Computed values

Q: What does r2SCAN meta-GGA give for the (0 0 1) surface plane of Sb1 Si1 Ti1 (P4/nmm) (slab: large)?
A: The r²SCAN ΔE_ads(F) is -0.39 eV.